HgMg3S2Se2 (space group R3m), at the lattice parameters of Cd3HgS2Se2; DFT (r2SCAN) (remark: without LO-TO splitting); top optical phonon 339 cm-1
CsHO (space group Cmc2_1), -3% equibiaxial strain in (001); DFT (r2SCAN); volume 18.1 Å³/atom
O8SiSn3 (space group C2); DFT-PBEsol; mean distance from Sn to its 4 nearest neighbours 1.946 Å; mean distance from Si to its 4 nearest neighbours 1.635 Å
B2 CoGa, +2% equibiaxial strain in (111); N12-SX; calculated band gap 0.00 eV
CdSSe2Zn2 (space group Cm), uniaxial strain ∥ [100]: +3%, transverse dimensions constant; DFT-PBEsol (remark: doubtful); static permittivity 10.9
Hf2RhPt3 (space group P4mm); HISS; lowest optical phonon at the zone centre (negative if imaginary) 64.92 cm⁻¹
O6PbV2 (space group C2/m); DFT-PBEsol; lowest optical phonon at the zone centre (negative if imaginary) 59.99 cm⁻¹
NiRhY (space group P-6m2); hybrid DFT (HSE06); elastic Debye temperature 295.5 K
Si3Sn (space group P-4m2); PBEsol+SOC (remark: without LO-TO splitting); top optical phonon 453 cm-1
Ge5SSe2Te2 (space group R3m), +1% equibiaxial strain in (0001); DFT-PBEsol; volume 23.2 Å³/atom
O6SiSrTe (space group P-6c2); DFT-PBEsol; volume 12.8 Å³/atom
GaIrRuV (space group F-43m); DFT-PBEsol; lowest optical phonon at the zone centre (negative if imaginary) 178.5 cm⁻¹
LaSiZn3 (space group I4mm), at the lattice parameters of LaZn3Al; PBEsol+D3(BJ)+SOC; density of states within about 0.2 eV of the Fermi level 0.350 states/eV per atom
Hf2N4VZr (space group P3m1); DFT-PBEsol; energy of formation -1.59 eV/atom
Pd2AgGa (space group I4/mmm); r2SCAN-L; volume 15.5 Å³/atom
pyrite-type N2Si; N12; volume 7.1 Å³/atom
InGaSSe (space group R3m); r2SCAN+D3(BJ); lattice constant a 3.798 Å; lattice constant c 48.67 Å; density 4.845 g/cm³; mean distance to the nearest neighbour 2.492 Å
CdPb4Se2Te3 (space group R3m); DFT-PBEsol; volume 30.0 Å³/atom
FeSSb (space group P2_1/c); optPBE-vdW; calculated band gap 0.61 eV
C4V3Zr (space group Pm-3m); DFT-PBEsol; volume 9.8 Å³/atom
BaHfN2O8 (space group C2/m); DFT (r2SCAN); density 5.023 g/cm³; mean distance to the nearest neighbour 1.529 Å; lattice constant a 7.958 Å; lattice constant b 4.995 Å; lattice constant c 7.881 Å; β of the conventional cell 95.29 °
BOs (space group I4_1md); hybrid DFT (HSE06); volume 10.2 Å³/atom
SrNiF6 (space group R-3m), -1.5% biaxial strain in the (11-20) plane; DFT-PBEsol (remark: without LO-TO splitting); top optical phonon 627 cm-1
N3SrTi2 (space group Immm); MACE-MPA-0 (machine-learned potential); energy of formation -1.50 eV/atom